Simulation summary

| formula | space group | system | functional | remark | donor level (+1/0) above E_v [eV] | donor ionization energy (+1/0) [eV] |
|---|---|---|---|---|---|---|
| monoclinic HfO2 | P21/c | Ir on Hf's site, net spin 0 μB at charge +1 and 1 μB at charge 0 | HISS | the spin is unsure; this method missed its lab check | 1.94 | 4.64 |